* reaction Ta(N(CH3)2)4* → Ta(N(CH3)2)3* + N(CH3)2* on N-terminated ε-TaN(10-11): harmonic transition-state theory on r2SCAN+rVV10//rev-vdW-DF2 (remark: the same calculation in rev-vdW-DF2 missed its lab check on barriers) decadic logarithm of the forward rate coefficient in s⁻¹ at 200 °C 12.6, decadic logarithm of the forward rate coefficient in s⁻¹ at 300 °C 12.6, decadic logarithm of the forward rate coefficient in s⁻¹ at 400 °C 12.6, 300 °C reverse rate constant per site at unit coverages, log10(k/s⁻¹) -4.0
* SiH3N(CH3)2* → SiH2N(CH3)2* + H* on the Si-terminated TaSi2(10-12) surface: harmonic transition-state theory on r2SCAN+rVV10//rev-vdW-DF2 (remark: the same calculation in rev-vdW-DF2 missed its lab check on barriers) decadic logarithm of the forward rate coefficient in s⁻¹ at 200 °C 12.7, decadic logarithm of the forward rate coefficient in s⁻¹ at 300 °C 12.8, decadic logarithm of the forward rate coefficient in s⁻¹ at 400 °C 12.9, 300 °C reverse rate constant per site at unit coverages, log10(k/s⁻¹) 7.9, log10 of the reactive sticking coefficient at 300 °C 0.0
* CFC(O)O(ads) → CC(O)O(ads) + F(ads) on the Ru(0001) surface: harmonic transition-state theory on optB88-vdW//rev-vdW-DF2 (remark: the same calculation in rev-vdW-DF2 missed its lab check on barriers) decadic logarithm of the forward rate coefficient in s⁻¹ at 200 °C 10.1, decadic logarithm of the forward rate coefficient in s⁻¹ at 300 °C 10.7, decadic logarithm of the forward rate coefficient in s⁻¹ at 400 °C 11.0, 300 °C reverse rate constant per site at unit coverages, log10(k/s⁻¹) 1.6
* the reaction SiFI2* → SiI2* + F* on Si-terminated NiSi2(111): harmonic transition-state theory on RPBE//rev-vdW-DF2 (remark: a reactant or product has no intact minimum) decadic logarithm of the forward rate coefficient in s⁻¹ at 200 °C 1.3, decadic logarithm of the forward rate coefficient in s⁻¹ at 300 °C 3.3, decadic logarithm of the forward rate coefficient in s⁻¹ at 400 °C 4.7
* the reaction Mo(C6H6)2* → Mo(cyclo[CCHCHCHCHCH])(C6H6)* + H* on Mo(111): harmonic transition-state theory on RPBE//rev-vdW-DF2 (remark: the reactant is unbound in this method, so this means little) decadic logarithm of the forward rate coefficient in s⁻¹ at 200 °C 8.0, decadic logarithm of the forward rate coefficient in s⁻¹ at 300 °C 9.0, decadic logarithm of the forward rate coefficient in s⁻¹ at 400 °C 9.7
* elementary step CH2C(O)CCHCHC* + O* → CHC(O)CCHCHC* + OH* on Rh(211): harmonic transition-state theory on r2SCAN+rVV10//rev-vdW-DF2 (remark: the same calculation in rev-vdW-DF2 missed its lab check on barriers; the slab's lower magnetic state isn't used) log10 k_fwd (s⁻¹ per site, unit coverages) at 200 °C -0.3, log10 k_fwd (s⁻¹ per site, unit coverages) at 300 °C 2.0, log10 k_fwd (s⁻¹ per site, unit coverages) at 400 °C 3.6, 300 °C reverse rate constant per site at unit coverages, log10(k/s⁻¹) -0.5
* loss of one H from SiH2OC(CH3)(CHC(CH3)(O))* to form SiHOC(CH3)(CHC(CH3)(O))* and H* on mixed Co/Si-terminated CoSi2(110): harmonic transition-state theory on RPBE//rev-vdW-DF2 decadic logarithm of the forward rate coefficient in s⁻¹ at 200 °C 11.7, decadic logarithm of the forward rate coefficient in s⁻¹ at 300 °C 12.0, decadic logarithm of the forward rate coefficient in s⁻¹ at 400 °C 12.3, 300 °C reverse rate constant per site at unit coverages, log10(k/s⁻¹) 13.1
* reaction cyclo[CCCHCHCH]* → CCHCHCHC* on Si-terminated ZrSi2(021) (axes c < a < b): harmonic transition-state theory on RPBE//rev-vdW-DF2 (remark: the saddle has no imaginary mode on a rigid slab) decadic logarithm of the forward rate coefficient in s⁻¹ at 200 °C 1.4, decadic logarithm of the forward rate coefficient in s⁻¹ at 300 °C 3.4, decadic logarithm of the forward rate coefficient in s⁻¹ at 400 °C 4.9, log₁₀ of the backward rate constant kb (s⁻¹) at 300 °C 9.3
* surface step Al(C2H5)3* + ScCl3* → Al(C2H5)3Cl* + ScCl2* on the Al/Sc-terminated (111) face of Al3Sc: harmonic transition-state theory on r2SCAN+rVV10//rev-vdW-DF2 (remark: the same calculation in rev-vdW-DF2 missed its lab check on barriers; the saddle is only one stage's, and another may be higher; DFT didn't follow the whole path) log10 k_fwd (s⁻¹ per site, unit coverages) at 200 °C -3.1, log10 k_fwd (s⁻¹ per site, unit coverages) at 300 °C -0.5, log10 k_fwd (s⁻¹ per site, unit coverages) at 400 °C 1.3, 300 °C reverse rate constant per site at unit coverages, log10(k/s⁻¹) 9.2
* CH3C(C)CH(ads) → CH3CC(ads) + CH(ads) on mixed-terminated (Al/Co) CoAl(110): harmonic transition-state theory on r2SCAN+rVV10//rev-vdW-DF2 (remark: the same calculation in rev-vdW-DF2 missed its lab check on barriers; the slab's lower magnetic state isn't used) decadic logarithm of the forward rate coefficient in s⁻¹ at 200 °C 6.8, decadic logarithm of the forward rate coefficient in s⁻¹ at 300 °C 7.9, decadic logarithm of the forward rate coefficient in s⁻¹ at 400 °C 8.6, 300 °C reverse rate constant per site at unit coverages, log10(k/s⁻¹) 1.6
* elementary step AlH2I* → AlHI* + H* on the Al-terminated (110) surface of γ-TiAl: harmonic transition-state theory on optB88-vdW//rev-vdW-DF2 (remark: the same calculation in rev-vdW-DF2 missed its lab check on barriers; a bond is so stretched that an adsorbate may be little more than its pieces) decadic logarithm of the forward rate coefficient in s⁻¹ at 200 °C 11.3, decadic logarithm of the forward rate coefficient in s⁻¹ at 300 °C 11.6, decadic logarithm of the forward rate coefficient in s⁻¹ at 400 °C 11.8
* the reaction cyclo[CCCHCHCH]* → CHCHCHCC* on Ni-terminated δ-Ni2Si(100) (axes b < a < c): harmonic transition-state theory on rev-vdW-DF2 (remark: this method missed its lab check on barriers) decadic logarithm of the forward rate coefficient in s⁻¹ at 200 °C -0.2, decadic logarithm of the forward rate coefficient in s⁻¹ at 300 °C 2.1, decadic logarithm of the forward rate coefficient in s⁻¹ at 400 °C 3.8, log₁₀ of the backward rate constant kb (s⁻¹) at 300 °C 8.7
* elementary step Al(C2H5)I* + * → Al(C2H5)* + I* on θ-CuAl2(001) with Al termination: harmonic transition-state theory on optB88-vdW//rev-vdW-DF2 (remark: the same calculation in rev-vdW-DF2 missed its lab check on barriers; the saddle has no imaginary mode on a rigid slab) decadic logarithm of the forward rate coefficient in s⁻¹ at 200 °C 9.5, decadic logarithm of the forward rate coefficient in s⁻¹ at 300 °C 10.1, decadic logarithm of the forward rate coefficient in s⁻¹ at 400 °C 10.5, 300 °C reverse rate constant per site at unit coverages, log10(k/s⁻¹) 12.2
* elementary step CH2N* → HCN* + H* at the N/Ti-terminated (100) surface of TiN: harmonic transition-state theory on RPBE//rev-vdW-DF2 decadic logarithm of the forward rate coefficient in s⁻¹ at 200 °C 1.1, decadic logarithm of the forward rate coefficient in s⁻¹ at 300 °C 3.1, decadic logarithm of the forward rate coefficient in s⁻¹ at 400 °C 4.5, 300 °C reverse rate constant per site at unit coverages, log10(k/s⁻¹) 13.1
* Mo(OH)* dissociation to MoO* and H* on the Mo/N termination of β-Mo2N(001): harmonic transition-state theory on rev-vdW-DF2 (remark: this method missed its lab check on barriers) decadic logarithm of the forward rate coefficient in s⁻¹ at 200 °C 0.9, decadic logarithm of the forward rate coefficient in s⁻¹ at 300 °C 2.7, decadic logarithm of the forward rate coefficient in s⁻¹ at 400 °C 4.0, 300 °C reverse rate constant per site at unit coverages, log10(k/s⁻¹) -1.0
* the reaction C2H4* → 2 CH2* on Si-terminated tetragonal WSi2(112): harmonic transition-state theory on rev-vdW-DF2 (remark: this method missed its lab check on barriers) decadic logarithm of the forward rate coefficient in s⁻¹ at 200 °C -4.2, decadic logarithm of the forward rate coefficient in s⁻¹ at 300 °C -1.1, decadic logarithm of the forward rate coefficient in s⁻¹ at 400 °C 1.1, log10 of the reactive sticking coefficient at 300 °C -6.5
* reaction Co(iPr-amd)* + H* → Co* + HiPr-amd* on Co(0001), HiPr-amd: N,N'-diisopropylacetamidine, iPr-amd: N,N'-diisopropylacetamidinate: harmonic transition-state theory on r2SCAN+rVV10//rev-vdW-DF2 (remark: the same calculation in rev-vdW-DF2 missed its lab check on barriers; its magnetic state may differ from rev-vdW-DF2's; the saddle is only one stage's, and another may be higher; DFT didn't follow the whole path) log10 k_fwd (s⁻¹ per site, unit coverages) at 200 °C -5.4, log10 k_fwd (s⁻¹ per site, unit coverages) at 300 °C -2.1, log10 k_fwd (s⁻¹ per site, unit coverages) at 400 °C 0.2, 300 °C reverse rate constant per site at unit coverages, log10(k/s⁻¹) 6.2
* the reaction RhCl(PF3)2* + AlH2* → Rh(PF3)2* + AlH2Cl* on Al/Rh-terminated RhAl(110): harmonic transition-state theory on rev-vdW-DF2 (remark: this method missed its lab check on barriers; the barrier may be far too high, as the path may not begin at the reactant's lowest pose; no saddle was found on the path) log10 k_fwd (s⁻¹ per site, unit coverages) at 200 °C 5.8, log10 k_fwd (s⁻¹ per site, unit coverages) at 300 °C 7.1, log10 k_fwd (s⁻¹ per site, unit coverages) at 400 °C 8.0, 300 °C reverse rate constant per site at unit coverages, log10(k/s⁻¹) -5.9
* CH3CH(ads) → CH3(ads) + CH(ads) on mixed-terminated (Al/Ir) IrAl(110): harmonic transition-state theory on r2SCAN+rVV10//rev-vdW-DF2 (remark: the same calculation in rev-vdW-DF2 missed its lab check on barriers) decadic logarithm of the forward rate coefficient in s⁻¹ at 200 °C -1.1, decadic logarithm of the forward rate coefficient in s⁻¹ at 300 °C 1.4, decadic logarithm of the forward rate coefficient in s⁻¹ at 400 °C 3.1, 300 °C reverse rate constant per site at unit coverages, log10(k/s⁻¹) 2.0
* Ni(CO)4(ads) → Ni(CO)3(ads) + CO(ads) on mixed-terminated (Al/Ni) NiAl(110): harmonic transition-state theory on optB88-vdW//rev-vdW-DF2 (remark: the same calculation in rev-vdW-DF2 missed its lab check on barriers) decadic logarithm of the forward rate coefficient in s⁻¹ at 200 °C 10.3, decadic logarithm of the forward rate coefficient in s⁻¹ at 300 °C 10.7, decadic logarithm of the forward rate coefficient in s⁻¹ at 400 °C 10.9, 300 °C reverse rate constant per site at unit coverages, log10(k/s⁻¹) -1.9, log10 of the reactive sticking coefficient at 300 °C -1.7
* the reaction Al(CH3CH(CH2)CH3)Br* → Al(CH3CH(CH2)CH3)* + Br* on Al-terminated Al3Ti(110): harmonic transition-state theory on optB88-vdW//rev-vdW-DF2 (remark: the same calculation in rev-vdW-DF2 missed its lab check on barriers) decadic logarithm of the forward rate coefficient in s⁻¹ at 200 °C 10.7, decadic logarithm of the forward rate coefficient in s⁻¹ at 300 °C 11.0, decadic logarithm of the forward rate coefficient in s⁻¹ at 400 °C 11.2, 300 °C reverse rate constant per site at unit coverages, log10(k/s⁻¹) 12.8
* reaction Ru(Me-amd)2(CO)* → Ru(Me-amd)2* + CO* on Al-terminated RuAl(100), Me-amd: N,N'-dimethylacetamidinate: harmonic transition-state theory on RPBE//rev-vdW-DF2 decadic logarithm of the forward rate coefficient in s⁻¹ at 200 °C -5.0, decadic logarithm of the forward rate coefficient in s⁻¹ at 300 °C -1.8, decadic logarithm of the forward rate coefficient in s⁻¹ at 400 °C 0.5, 300 °C reverse rate constant per site at unit coverages, log10(k/s⁻¹) 9.2
* dissociation of adsorbed SiI3CH3 into SiI2CH3* and I* on Si-terminated C54 TiSi2(111): harmonic transition-state theory on rev-vdW-DF2 (remark: this method missed its lab check on barriers) decadic logarithm of the forward rate coefficient in s⁻¹ at 200 °C 9.8, decadic logarithm of the forward rate coefficient in s⁻¹ at 300 °C 10.3, decadic logarithm of the forward rate coefficient in s⁻¹ at 400 °C 10.7, 300 °C reverse rate constant per site at unit coverages, log10(k/s⁻¹) 0.9, log10 of the reactive sticking coefficient at 300 °C -1.5
* elementary step CH2CNCH* + O* → CHCNCH* + OH* on Ir(111): harmonic transition-state theory on RPBE//rev-vdW-DF2 log10 k_fwd (s⁻¹ per site, unit coverages) at 200 °C 1.7, log10 k_fwd (s⁻¹ per site, unit coverages) at 300 °C 3.7, log10 k_fwd (s⁻¹ per site, unit coverages) at 400 °C 5.1, 300 °C reverse rate constant per site at unit coverages, log10(k/s⁻¹) 3.8
* conversion of the SiI2OC(CH3)(CHC(CH3)(O)) adsorbate to acetylacetonate and SiI2 adspecies at the Si-terminated (011) face of PtSi (Miller indices for a unit cell with b < a < c), acac: acetylacetonate: harmonic transition-state theory on r2SCAN+rVV10//rev-vdW-DF2 (remark: the same calculation in rev-vdW-DF2 missed its lab check on barriers; a much lower path may exist) decadic logarithm of the forward rate coefficient in s⁻¹ at 200 °C -6.0, decadic logarithm of the forward rate coefficient in s⁻¹ at 300 °C -2.4, decadic logarithm of the forward rate coefficient in s⁻¹ at 400 °C 0.0, 300 °C reverse rate constant per site at unit coverages, log10(k/s⁻¹) 3.4
* SiBr3CH3(a) → SiBr3(a) + CH3(a) at the Si-terminated MoSi2(112) surface, tetragonal polymorph: harmonic transition-state theory on optB88-vdW//rev-vdW-DF2 (remark: the same calculation in rev-vdW-DF2 missed its lab check on barriers) decadic logarithm of the forward rate coefficient in s⁻¹ at 200 °C -2.9, decadic logarithm of the forward rate coefficient in s⁻¹ at 300 °C -0.1, decadic logarithm of the forward rate coefficient in s⁻¹ at 400 °C 1.9, 300 °C reverse rate constant per site at unit coverages, log10(k/s⁻¹) -10.6, log10 of the reactive sticking coefficient at 300 °C -11.7
* dissociation of adsorbed CH2OH into adsorbed CH2 and adsorbed OH on the Ru/Si-terminated (110) surface of CsCl-type RuSi: harmonic transition-state theory on rev-vdW-DF2 (remark: this method missed its lab check on barriers) decadic logarithm of the forward rate coefficient in s⁻¹ at 200 °C 9.6, decadic logarithm of the forward rate coefficient in s⁻¹ at 300 °C 10.2, decadic logarithm of the forward rate coefficient in s⁻¹ at 400 °C 10.6, 300 °C reverse rate constant per site at unit coverages, log10(k/s⁻¹) 4.8
* the reaction Al(N(CH3)2)3* → Al(N(CH3)2)2* + N(CH3)2* on Al-terminated Al3Ta(110): harmonic transition-state theory on rev-vdW-DF2 (remark: this method missed its lab check on barriers) decadic logarithm of the forward rate coefficient in s⁻¹ at 200 °C 4.8, decadic logarithm of the forward rate coefficient in s⁻¹ at 300 °C 6.2, decadic logarithm of the forward rate coefficient in s⁻¹ at 400 °C 7.1, 300 °C reverse rate constant per site at unit coverages, log10(k/s⁻¹) 4.9, log10 of the reactive sticking coefficient at 300 °C 0.0
* dissociation of adsorbed cyclo[CH2CH2CHCHCH] into adsorbed CpH and H on the Hf/N-terminated HfN(100) surface: harmonic transition-state theory on optB88-vdW//rev-vdW-DF2 (remark: the same calculation in rev-vdW-DF2 missed its lab check on barriers; the program warned about an electronic state) decadic logarithm of the forward rate coefficient in s⁻¹ at 200 °C 2.9, decadic logarithm of the forward rate coefficient in s⁻¹ at 300 °C 4.8, decadic logarithm of the forward rate coefficient in s⁻¹ at 400 °C 6.1, 300 °C reverse rate constant per site at unit coverages, log10(k/s⁻¹) 2.6
* decomposition of adsorbed CH3N(C)CH2 to adsorbed CH3NC and adsorbed CH2 on the Cu(111) surface: harmonic transition-state theory on r2SCAN+rVV10//rev-vdW-DF2 (remark: the same calculation in rev-vdW-DF2 missed its lab check on barriers; a stray imaginary mode, so a lower structure may lie near) decadic logarithm of the forward rate coefficient in s⁻¹ at 200 °C 4.9, decadic logarithm of the forward rate coefficient in s⁻¹ at 300 °C 6.4, decadic logarithm of the forward rate coefficient in s⁻¹ at 400 °C 7.5, 300 °C reverse rate constant per site at unit coverages, log10(k/s⁻¹) 1.6
* CFO(ads) → CF(ads) + O(ads) on the W(110) surface: harmonic transition-state theory on rev-vdW-DF2 (remark: this method missed its lab check on barriers) decadic logarithm of the forward rate coefficient in s⁻¹ at 200 °C 10.8, decadic logarithm of the forward rate coefficient in s⁻¹ at 300 °C 11.2, decadic logarithm of the forward rate coefficient in s⁻¹ at 400 °C 11.5, 300 °C reverse rate constant per site at unit coverages, log10(k/s⁻¹) -4.2
* reaction Rh(acac)(CO)* → Rh(CO)* + acac* on Si-terminated MnP-type RhSi(011) (axes b < a < c), acac: acetylacetonate: harmonic transition-state theory on RPBE//rev-vdW-DF2 decadic logarithm of the forward rate coefficient in s⁻¹ at 200 °C 3.5, decadic logarithm of the forward rate coefficient in s⁻¹ at 300 °C 5.1, decadic logarithm of the forward rate coefficient in s⁻¹ at 400 °C 6.2, 300 °C reverse rate constant per site at unit coverages, log10(k/s⁻¹) 10.7